Computed values

1. RbDyMgSe3 (Cmcm): r2SCAN+rVV10 elongation of the Wulff polyhedron 1.06, equilibrium morphology flatness 1.55, area fraction of the dominant facet family in the Wulff shape 38 %, area-weighted mean surface energy from the Wulff construction 0.48 J m-2, E$_{f}$ of a 5 nm nanoparticle -1.691 eV per atom, particle sphericity from the Wulff construction 0.87
2. L12 uranium trialuminide: r2SCAN formation energy from the elements -0.28 eV per atom [experiment: formation enthalpy -0.2962 eV/atom]